Calculated properties

DFT (LDA) predicts that VRh3 (Pm-3m) has a N(E) within ~0.4 eV of EF of 0.765 states/eV per atom.